Computed values

| formula | symmetry | theory | result |
|---|---|---|---|
| Mg₂NiAg | P4/mmm, #123 | DFT-r2SCAN | interband imaginary permittivity ε″ at 3 eV 7.5; interband imaginary permittivity ε″ at 5 eV 3.6 |
| ScPdAg₂ | F4̄3m, #216 | DFT-r2SCAN | interband imaginary permittivity ε″ at 3 eV 12; interband imaginary permittivity ε″ at 5 eV 5.2 |
| VNiPt | Imm2, #44 | DFT-r2SCAN | interband imaginary permittivity ε″ at 0.5 eV 38; interband imaginary permittivity ε″ at 0.75 eV 36; interband imaginary permittivity ε″ at 1 eV 35; interband imaginary permittivity ε″ at 1.25 eV 34; interband imaginary permittivity ε″ at 1.5 eV 36; interband imaginary permittivity ε″ at 2 eV 41 |
| RhPt₂ | Cmcm, #63 | DFT-r2SCAN | interband imaginary permittivity ε″ at 3 eV 13; interband imaginary permittivity ε″ at 5 eV 4.4 |
| TbAuIn | P6̄2m, #189 | DFT-r2SCAN | interband imaginary permittivity ε″ at 3 eV 18; interband imaginary permittivity ε″ at 5 eV 5.7 |
| Sr2ZnIn2 | C2/m | DFT-r2SCAN | interband imaginary permittivity ε″ at 0.5 eV 38; interband imaginary permittivity ε″ at 0.75 eV 25; interband imaginary permittivity ε″ at 1 eV 23; interband imaginary permittivity ε″ at 1.25 eV 22; interband imaginary permittivity ε″ at 1.5 eV 25; interband imaginary permittivity ε″ at 2 eV 15 |
| ZrInSn₂ | P4/mmm, #123 | DFT-r2SCAN | interband imaginary permittivity ε″ at 0.5 eV 70; interband imaginary permittivity ε″ at 0.75 eV 47; interband imaginary permittivity ε″ at 1 eV 36; interband imaginary permittivity ε″ at 1.25 eV 37; interband imaginary permittivity ε″ at 1.5 eV 44; interband imaginary permittivity ε″ at 2 eV 28 |
| Mg5Ga5Sn | P-6m2 | DFT-r2SCAN | interband imaginary permittivity ε″ at 0.5 eV 170; interband imaginary permittivity ε″ at 0.75 eV 117; interband imaginary permittivity ε″ at 1 eV 81; interband imaginary permittivity ε″ at 1.25 eV 80; interband imaginary permittivity ε″ at 1.5 eV 64; interband imaginary permittivity ε″ at 2 eV 31 |
| ScTiCu4Al2 | I41/amd | DFT-r2SCAN | interband imaginary permittivity ε″ at 0.5 eV 31; interband imaginary permittivity ε″ at 0.75 eV 26; interband imaginary permittivity ε″ at 1 eV 21; interband imaginary permittivity ε″ at 1.25 eV 26; interband imaginary permittivity ε″ at 1.5 eV 23; interband imaginary permittivity ε″ at 2 eV 13 |
| Ca₄PdIn₃ | P4/mmm, #123 | DFT-r2SCAN | interband imaginary permittivity ε″ at 0.5 eV 18; interband imaginary permittivity ε″ at 0.75 eV 20; interband imaginary permittivity ε″ at 1 eV 16; interband imaginary permittivity ε″ at 1.25 eV 16; interband imaginary permittivity ε″ at 1.5 eV 17; interband imaginary permittivity ε″ at 2 eV 8.9 |
| Ho₂RhSi₃ | P6₃/mmc, #194 | DFT-r2SCAN | interband imaginary permittivity ε″ at 3 eV 14; interband imaginary permittivity ε″ at 5 eV 9.8 |
| SrPt₂Ga | R3̄m, #166 | DFT-r2SCAN | interband imaginary permittivity ε″ at 0.5 eV 70; interband imaginary permittivity ε″ at 0.75 eV 44; interband imaginary permittivity ε″ at 1 eV 38; interband imaginary permittivity ε″ at 1.25 eV 32; interband imaginary permittivity ε″ at 1.5 eV 22; interband imaginary permittivity ε″ at 2 eV 13 |
| Cu₃Au₄Zn₂ | C2/m, #12 | DFT-r2SCAN | interband imaginary permittivity ε″ at 0.5 eV 67; interband imaginary permittivity ε″ at 0.75 eV 52; interband imaginary permittivity ε″ at 1 eV 42; interband imaginary permittivity ε″ at 1.25 eV 16; interband imaginary permittivity ε″ at 1.5 eV 7.5; interband imaginary permittivity ε″ at 2 eV 3.4 |
| Sc₆MgRh₅ | Immm, #71 | DFT-r2SCAN | interband imaginary permittivity ε″ at 3 eV 8.8; interband imaginary permittivity ε″ at 5 eV 11 |
| Y₄AgZnAl₂ | R3̄m, #166 | DFT-r2SCAN | interband imaginary permittivity ε″ at 3 eV 14; interband imaginary permittivity ε″ at 5 eV 4.4 |
| HoPdGa | Pnma, #62 | DFT-r2SCAN | interband imaginary permittivity ε″ at 0.5 eV 75; interband imaginary permittivity ε″ at 0.75 eV 61; interband imaginary permittivity ε″ at 1 eV 37; interband imaginary permittivity ε″ at 1.25 eV 28; interband imaginary permittivity ε″ at 1.5 eV 20; interband imaginary permittivity ε″ at 2 eV 13 |
| LaIr₂Si₄ | Pnma, #62 | DFT-r2SCAN | interband imaginary permittivity ε″ at 3 eV 18; interband imaginary permittivity ε″ at 5 eV 11 |
| CaCo₂B₂ | Fddd, #70 | DFT-r2SCAN | interband imaginary permittivity ε″ at 0.5 eV 41; interband imaginary permittivity ε″ at 0.75 eV 28; interband imaginary permittivity ε″ at 1 eV 38; interband imaginary permittivity ε″ at 1.25 eV 27; interband imaginary permittivity ε″ at 1.5 eV 27; interband imaginary permittivity ε″ at 2 eV 20 |
| Cu3Au8Al2 | C2/m | DFT-r2SCAN | interband imaginary permittivity ε″ at 3 eV 11; interband imaginary permittivity ε″ at 5 eV 5.0 |
| Ti₂TaCo₃ | P4/mmm, #123 | DFT-r2SCAN | interband imaginary permittivity ε″ at 0.5 eV 49; interband imaginary permittivity ε″ at 0.75 eV 30; interband imaginary permittivity ε″ at 1 eV 20; interband imaginary permittivity ε″ at 1.25 eV 16; interband imaginary permittivity ε″ at 1.5 eV 16; interband imaginary permittivity ε″ at 2 eV 19 |
| SrScPt2 | R-3m | DFT-r2SCAN | interband imaginary permittivity ε″ at 3 eV 11; interband imaginary permittivity ε″ at 5 eV 7.1 |
| La₄RuSn₂ | C2/m, #12 | DFT-r2SCAN | interband imaginary permittivity ε″ at 0.5 eV 33; interband imaginary permittivity ε″ at 0.75 eV 32; interband imaginary permittivity ε″ at 1 eV 28; interband imaginary permittivity ε″ at 1.25 eV 23; interband imaginary permittivity ε″ at 1.5 eV 22; interband imaginary permittivity ε″ at 2 eV 18 |
| Ti6NbMn2 | C2/m | DFT-r2SCAN | interband imaginary permittivity ε″ at 0.5 eV 81; interband imaginary permittivity ε″ at 0.75 eV 48; interband imaginary permittivity ε″ at 1 eV 35; interband imaginary permittivity ε″ at 1.25 eV 31; interband imaginary permittivity ε″ at 1.5 eV 33; interband imaginary permittivity ε″ at 2 eV 29 |
| CaYPt2 | Pmn21 | DFT-r2SCAN | interband imaginary permittivity ε″ at 0.5 eV 37; interband imaginary permittivity ε″ at 0.75 eV 25; interband imaginary permittivity ε″ at 1 eV 25; interband imaginary permittivity ε″ at 1.25 eV 21; interband imaginary permittivity ε″ at 1.5 eV 20; interband imaginary permittivity ε″ at 2 eV 19 |